Calculated properties

crystal & space group & functional & result \\
\hline
Al₆ZnAg₅ & Cmmm & r2SCAN & density of states at the Fermi level 0.35 per eV per atom \\
Nb2V3W6 & C2/m & r2SCAN & electric field gradient (EFG) Vzz at niobium nuclei 2.47 ×10²¹ V/m²; η of the EFG at Nb 0.11; unsigned quadrupole coupling constant (QCC) of Nb 19.1 MHz; highest zero-field quadrupole resonance frequency of the Nb nuclei 3.18 MHz \\
Ti₂Fe₂LiNa₂KSi₈O₂₄ & Cc & r²SCAN+U & Si–O nearest-neighbor distance 1.59 Å; Ti–O nearest-neighbor distance 1.72 Å; Fe–O nearest-neighbor distance 1.98 Å; Li–O nearest-neighbor distance 2.05 Å; Na–O nearest-neighbor distance 2.38 Å; K–O nearest-neighbor distance 2.77 Å \\
α-Pb3V2O8 & C2 & GW (G0W0 from r²SCAN) & calculated direct band gap 4.60 eV; quasiparticle weight at the valence band maximum 0.76; quasiparticle residue at the bottom of the conduction band 0.74; calculated E_gap with SO coupling 4.43 eV; calculated minimum direct band gap with spin-orbit coupling 4.49 eV \\
FeMo₂B₂ & Immm & r2SCAN & plasma frequency 3.31 eV; rms Fermi velocity ⟨v_F²⟩^(1/2) 3.37 ×10⁵ m/s; ρλ 16.4 ×10⁻¹⁶ Ω m²; ħω_p,min 3.09 eV; highest plasma frequency ωp in any direction 3.47 eV; resistivity × MFP along the best axis 14.9 ×10⁻¹⁶ Ω m² \\
Au₂AgPd₅ & Pbam & r2SCAN & N(EF) including spin-orbit coupling 0.75 per eV per atom \\
Pd₃Cd₂O₈ & R3̄m & HSE06 & calculated direct band gap 2.74 eV; calculated E_gap with SO coupling 2.56 eV \\
IrRu₄V₅ & P4/mmm & r2SCAN & interband part of Im ε(ω) at a photon energy of 0.5 eV 105; interband part of Im ε(ω) at a photon energy of 0.75 eV 69; interband part of Im ε(ω) at a photon energy of 1 eV 48; interband part of Im ε(ω) at a photon energy of 1.25 eV 37; interband part of Im ε(ω) at a photon energy of 1.5 eV 37; interband part of Im ε(ω) at a photon energy of 2 eV 37 \\
Ru4PtGa5 & P4/mmm & r2SCAN & average interband ε₂ between 800 and 2500 nm 19 \\
NaCaMoF6 & P-31c & r²SCAN+U shifted to the HSE06 gap & long-wavelength index of refraction 1.51; optical dielectric constant 2.28; real refractive index (589 nm) 1.52; long-wavelength birefringence 0.040; optical birefringence at 589 nm 0.042; Abbe coefficient 60 \\
Zn₂Au₄CuY & R3̄m & r2SCAN & interband part of Im ε(ω) at a photon energy of 3 eV 5.6; interband part of Im ε(ω) at a photon energy of 5 eV 5.3 \\
In₂PbRb₂O₆ & C2/m & r2SCAN & energy above the ground-state hull 0.0 meV/atom; cohesive energy per atom 3.97 eV/atom; D_calc 6.24 g/cm^3; formation energy with SOC -1.573 eV/atom \\